First-principles data

Compound; System; Theory; Remark; Result
the reaction Ta((CH3)3CN)(HN(CH3)2)(N(CH3)2)N* → Ta((CH3)3CN)(N(CH3)2)N* + HN(CH3)2* on N-terminated ε-TaN(10-11); -; harmonic transition-state theory on rev-vdW-DF2; this method missed its lab check on barriers; "200 °C forward rate constant, log10(k/s⁻¹) 6.9; 300 °C forward rate constant, log10(k/s⁻¹) 8.4; 400 °C forward rate constant, log10(k/s⁻¹) 9.5; log₁₀(k_−1/s⁻¹), reverse step, per site with θ = 1 for each reacting adsorbate, T = 300 °C -0.6"
decomposition Mo(PF3)2* → Mo(PF3)* + PF3* on MoSi2(110) (tetragonal, Mo/Si-terminated); -; harmonic transition-state theory on optB88-vdW//rev-vdW-DF2; "the same calculation in rev-vdW-DF2 missed its lab check on barriers; a ligand is bound by another atom than usual; no saddle was found on the path"; "200 °C forward rate constant, log10(k/s⁻¹) 11.5; 300 °C forward rate constant, log10(k/s⁻¹) 11.9; 400 °C forward rate constant, log10(k/s⁻¹) 12.2; log₁₀(k_−1/s⁻¹), reverse step, per site with θ = 1 for each reacting adsorbate, T = 300 °C 9.9"
reaction SiH4* + Cl* → SiH3* + HCl* on Ni-terminated δ-Ni2Si(100) (axes b < a < c) precovered with 5.7 Cl per nm²; 1.05 nm² of surface per periodic cell; harmonic transition-state theory on RPBE//rev-vdW-DF2; the barrier may be too high, as the path starts above the reactants' lowest state; "log₁₀(k1/s⁻¹), forward step, per site with θ = 1 for each adsorbed reactant, T = 200 °C -2.4; log₁₀(k1/s⁻¹), forward step, per site with θ = 1 for each adsorbed reactant, T = 300 °C 0.4; log₁₀(k1/s⁻¹), forward step, per site with θ = 1 for each adsorbed reactant, T = 400 °C 2.4"
the reaction CO2* → CO* + O* on Mo(321) precovered with 9.0 CO per nm²; 1.11 nm² cell; harmonic transition-state theory on RPBE//rev-vdW-DF2; "the layer rearranges into a higher form than its reference, and a lower one may exist; the layer has a lower arrangement that the search missed; the barrier may be far too high, as the path may not begin at the reactant's lowest pose; the search may have missed a lower arrangement of the layer"; "200 °C forward rate constant, log10(k/s⁻¹) 9.2; 300 °C forward rate constant, log10(k/s⁻¹) 10.0; 400 °C forward rate constant, log10(k/s⁻¹) 10.6"
elementary step AlH(CH3)Cl* + * → Al(CH3)Cl* + H* on NiAl(100) with Al termination; -; harmonic transition-state theory on r2SCAN+rVV10//rev-vdW-DF2; the same calculation in rev-vdW-DF2 missed its lab check on barriers; "200 °C forward rate constant, log10(k/s⁻¹) 8.2; 300 °C forward rate constant, log10(k/s⁻¹) 9.1; 400 °C forward rate constant, log10(k/s⁻¹) 9.6; log₁₀(k_−1/s⁻¹), reverse step, per site with θ = 1 for each reacting adsorbate, T = 300 °C 9.2; reactive sticking coefficient at 300 °C (log10) 0.0"
the reaction Rh(MeCp)(chd)* → Rh(cyclo[C(CH2)CHCHCHCH])(chd)* + H* on Rh(111) precovered with 5.7 NH per nm²; 1.57 nm² cell, chd: 1,3-cyclohexadiene; harmonic transition-state theory on optB88-vdW//rev-vdW-DF2; "the same calculation in rev-vdW-DF2 missed its lab check on clean surfaces' barriers; the barrier may be far too high, as the path may not begin at the reactant's lowest pose; may be too fast, as any rise to the separated fragments isn't counted"; "200 °C forward rate constant, log10(k/s⁻¹) 0.8; 300 °C forward rate constant, log10(k/s⁻¹) 2.9; 400 °C forward rate constant, log10(k/s⁻¹) 4.4"
SiH3N(CH3)2* → N(CH3)2* + SiH3* step on Si-terminated tetragonal-phase WSi2(112) at an F pre-coverage of 14.5 nm⁻²; 1.24 nm² of surface per periodic cell; harmonic transition-state theory on optB88-vdW//rev-vdW-DF2; "the same calculation in rev-vdW-DF2 missed its lab check on clean surfaces' barriers; the surface itself rearranges; the layer rearranges into a higher form than its reference, and a lower one may exist; the layer has a lower arrangement that the search missed; the barrier may be too high, as the path starts above the reactants' lowest state; may include a further rebuilding of the surface; may be too fast, as any rise to the separated fragments isn't counted"; "200 °C forward rate constant, log10(k/s⁻¹) -15.0; 300 °C forward rate constant, log10(k/s⁻¹) -10.0; 400 °C forward rate constant, log10(k/s⁻¹) -6.5"
the reaction MoOBr2* → MoOBr* + Br* on Si-terminated Mo3Si(110) precovered with 11.8 O per nm²; 1.35 nm² cell; harmonic transition-state theory on RPBE//rev-vdW-DF2; "the surface itself rearranges; the layer rearranges into a higher form than its reference, and a lower one may exist; the layer has a lower arrangement that the search missed; the saddle has no imaginary mode on a rigid slab"; "200 °C forward rate constant, log10(k/s⁻¹) 11.6; 300 °C forward rate constant, log10(k/s⁻¹) 11.7; 400 °C forward rate constant, log10(k/s⁻¹) 11.8"
reaction RuCp2* + O* → Ru(cyclo[CCHCHCHCH])(Cp)* + OH* on Ru(0001) precovered with 10.1 O per nm²; 1.59 nm² of surface per periodic cell; harmonic transition-state theory on rev-vdW-DF2; "this method missed its lab check on clean surfaces' barriers; the barrier may be too high, as the path starts above the reactants' lowest state; may be too fast, as any rise to the separated fragments isn't counted"; "log₁₀(k1/s⁻¹), forward step, per site with θ = 1 for each adsorbed reactant, T = 200 °C -1.4; log₁₀(k1/s⁻¹), forward step, per site with θ = 1 for each adsorbed reactant, T = 300 °C 1.0; log₁₀(k1/s⁻¹), forward step, per site with θ = 1 for each adsorbed reactant, T = 400 °C 2.7"
decomposition of chemisorbed or physisorbed CH3CH(CH3)NH to surface-bound CH3CH(CH3)N and H on Co/Si-terminated CoSi2(110); -; harmonic transition-state theory on RPBE//rev-vdW-DF2; -; "200 °C forward rate constant, log10(k/s⁻¹) 2.6; 300 °C forward rate constant, log10(k/s⁻¹) 4.4; 400 °C forward rate constant, log10(k/s⁻¹) 5.8; log₁₀(k_−1/s⁻¹), reverse step, per site with θ = 1 for each reacting adsorbate, T = 300 °C 4.5"
the reaction Hf(N(CH3)2)2Cp(NH)* → Hf(N(CH3)2)Cp(NH)* + N(CH3)2* on Hf/N-terminated HfN(100); -; harmonic transition-state theory on optB88-vdW//rev-vdW-DF2; the same calculation in rev-vdW-DF2 missed its lab check on barriers; "200 °C forward rate constant, log10(k/s⁻¹) 8.7; 300 °C forward rate constant, log10(k/s⁻¹) 9.5; 400 °C forward rate constant, log10(k/s⁻¹) 10.1; log₁₀(k_−1/s⁻¹), reverse step, per site with θ = 1 for each reacting adsorbate, T = 300 °C 4.7"
the reaction Al(N(CH3)2)(Me-amd)* → Al(Me-amd)* + N(CH3)2* on Al/Cu-terminated η2-CuAl(001) (axes b < c < a); Me-amd: N,N'-dimethylacetamidinate; harmonic transition-state theory on r2SCAN+rVV10//rev-vdW-DF2; "the same calculation in rev-vdW-DF2 missed its lab check on barriers; the barrier may be too low, as DFT didn't follow the whole path"; "200 °C forward rate constant, log10(k/s⁻¹) -3.1; 300 °C forward rate constant, log10(k/s⁻¹) -0.1; 400 °C forward rate constant, log10(k/s⁻¹) 2.0; log₁₀(k_−1/s⁻¹), reverse step, per site with θ = 1 for each reacting adsorbate, T = 300 °C 6.3"
loss of one H atom from adsorbed CH2CNHCH to the Ni(111) surface, leaving CH2CNHC* and H*; -; harmonic transition-state theory on rev-vdW-DF2; this method missed its lab check on barriers; "200 °C forward rate constant, log10(k/s⁻¹) 6.1; 300 °C forward rate constant, log10(k/s⁻¹) 7.4; 400 °C forward rate constant, log10(k/s⁻¹) 8.3; log₁₀(k_−1/s⁻¹), reverse step, per site with θ = 1 for each reacting adsorbate, T = 300 °C 7.5"
reaction Ni(CH2CHCH2)(Cp)* → Ni(Cp)* + CH2CHCH2* on Si-terminated NiSi2(111) precovered with 5.2 I per nm²; 1.15 nm² of surface per periodic cell; harmonic transition-state theory on RPBE//rev-vdW-DF2; "may be too fast, as any rise to the separated fragments isn't counted; the reactant is unbound in this method, so this means little"; "200 °C forward rate constant, log10(k/s⁻¹) 6.4; 300 °C forward rate constant, log10(k/s⁻¹) 7.7; 400 °C forward rate constant, log10(k/s⁻¹) 8.5"
reaction IrO(EtCp)* → IrO* + (EtCp)* on Ir(111); -; harmonic transition-state theory on r2SCAN+rVV10//rev-vdW-DF2; "the same calculation in rev-vdW-DF2 missed its lab check on barriers; an adsorbate's ring lies on the surface, and has nearly left its metal; a much lower path may exist; DFT didn't follow the whole path"; "200 °C forward rate constant, log10(k/s⁻¹) 1.5; 300 °C forward rate constant, log10(k/s⁻¹) 3.4; 400 °C forward rate constant, log10(k/s⁻¹) 4.7"
reaction Ru(acac)2(CO)2* → Ru(acac)(CO)2* + acac* on Al-terminated RuAl(100) precovered with 2.5 CH3 per nm²; 1.61 nm² cell, acac: acetylacetonate; harmonic transition-state theory on rev-vdW-DF2; "this method missed its lab check on clean surfaces' barriers; may be too fast, as any rise to the separated fragments isn't counted"; "200 °C forward rate constant, log10(k/s⁻¹) 4.1; 300 °C forward rate constant, log10(k/s⁻¹) 5.8; 400 °C forward rate constant, log10(k/s⁻¹) 7.0"
N,N'-dimethylacetamidinate detachment from adsorbed Al(Me-amd)I2 on aluminum-terminated Ni2Al3(10-11), leaving AlI2* and Me-amd*; Me-amd: N,N'-dimethylacetamidinate; harmonic transition-state theory on r2SCAN+rVV10//rev-vdW-DF2; "the same calculation in rev-vdW-DF2 missed its lab check on barriers; an adsorbate has partly split; only an estimate, as no saddle converged"; "200 °C forward rate constant, log10(k/s⁻¹) -1.9; 300 °C forward rate constant, log10(k/s⁻¹) 0.9; 400 °C forward rate constant, log10(k/s⁻¹) 2.9"
the reaction Nb(CH3)3Cl2* → Nb(CH3)2Cl2* + CH3* on Si-terminated NbSi2(10-12) precovered with 5.2 I per nm²; 1.53 nm² cell; harmonic transition-state theory on rev-vdW-DF2; "this method missed its lab check on clean surfaces' barriers; the layer rearranges into a higher form than its reference, and a lower one may exist; may be too fast, as any rise to the separated fragments isn't counted"; "200 °C forward rate constant, log10(k/s⁻¹) -16.0; 300 °C forward rate constant, log10(k/s⁻¹) -11.8; 400 °C forward rate constant, log10(k/s⁻¹) -8.9; log10 γ (reaction probability per gas-phase collision with the surface, no blocking by the layer, 300 °C) -23.2"
elementary step AlCl3* → AlCl2* + Cl* on the Al termination of Al3Ta(110) at 15.1 nm⁻² F precoverage; 1.4 nm² of surface per periodic cell; harmonic transition-state theory on r2SCAN+rVV10//rev-vdW-DF2; "the same calculation in rev-vdW-DF2 missed its lab check on clean surfaces' barriers; the surface itself rearranges; the layer rearranges into a lower form than its reference; it may split as it lands; counts from the reactant's rearranged layer; the search may have missed a lower arrangement of the layer; may include a further rebuilding of the surface; may be too fast, as any rise to the separated fragments isn't counted"; "200 °C forward rate constant, log10(k/s⁻¹) 10.7; 300 °C forward rate constant, log10(k/s⁻¹) 11.0; 400 °C forward rate constant, log10(k/s⁻¹) 11.3"
reaction IrCl3* → IrCl2* + Cl* on Si-terminated IrSi(011) (axes b < a < c) precovered with 3.8 N(CH3)2 per nm²; 1.57 nm² of surface per periodic cell; harmonic transition-state theory on rev-vdW-DF2; "this method missed its lab check on clean surfaces' barriers; the layer rearranges into a higher form than its reference, and a lower one may exist; an adsorbed state may be short-lived; it may split as it lands; the saddle has no imaginary mode on a rigid slab; an earlier saddle may be higher; may be too fast, as any rise to the separated fragments isn't counted"; "200 °C forward rate constant, log10(k/s⁻¹) 11.2; 300 °C forward rate constant, log10(k/s⁻¹) 11.3; 400 °C forward rate constant, log10(k/s⁻¹) 11.5"
loss of one H atom from adsorbed CCHCH2CHCCH2CH2CO to the Pt(111) surface, leaving CCHCH2CHCCHCH2CO* and H*; -; harmonic transition-state theory on rev-vdW-DF2; this method missed its lab check on barriers; "200 °C forward rate constant, log10(k/s⁻¹) 3.9; 300 °C forward rate constant, log10(k/s⁻¹) 5.6; 400 °C forward rate constant, log10(k/s⁻¹) 6.7; log₁₀(k_−1/s⁻¹), reverse step, per site with θ = 1 for each reacting adsorbate, T = 300 °C 4.2"
reaction SiH3N(CH3)2* → N(CH3)2* + SiH3* on Ru/Si-terminated CsCl-type RuSi(110) precovered with 12.3 O per nm²; 0.97 nm² of surface per periodic cell; harmonic transition-state theory on r2SCAN+rVV10//rev-vdW-DF2; "the same calculation in rev-vdW-DF2 missed its lab check on clean surfaces' barriers; the surface itself rearranges; the layer rearranges into a lower form than its reference; an adsorbed state may be short-lived; it may split as it lands; counts from the reactant's rearranged layer; the top may be too high, as its layer is in a higher form than the reactant's; the search may have missed a lower arrangement of the layer; may include a further rebuilding of the surface; may be too fast, as any rise to the separated fragments isn't counted"; "200 °C forward rate constant, log10(k/s⁻¹) -14.4; 300 °C forward rate constant, log10(k/s⁻¹) -10.2; 400 °C forward rate constant, log10(k/s⁻¹) -7.2"
CHCCHC(ads) → CCHCC(ads) + H(ads) on HfSi(210) (Si termination, b < c < a setting); -; harmonic transition-state theory on RPBE//rev-vdW-DF2; -; "200 °C forward rate constant, log10(k/s⁻¹) -0.1; 300 °C forward rate constant, log10(k/s⁻¹) 2.3; 400 °C forward rate constant, log10(k/s⁻¹) 4.0; log₁₀(k_−1/s⁻¹), reverse step, per site with θ = 1 for each reacting adsorbate, T = 300 °C 7.8"
cleavage of H from cyclo[CH2CHCHCH2CHCHCHCH]*, yielding cyclo[CCH2CHCHCHCHCH2CH]* and H*, on the (101) facet of Al/Cu-terminated θ-CuAl2; -; harmonic transition-state theory on RPBE//rev-vdW-DF2; "the surface itself rearranges; the reactant is unbound in this method, so this means little"; "200 °C forward rate constant, log10(k/s⁻¹) 0.7; 300 °C forward rate constant, log10(k/s⁻¹) 2.8; 400 °C forward rate constant, log10(k/s⁻¹) 4.3"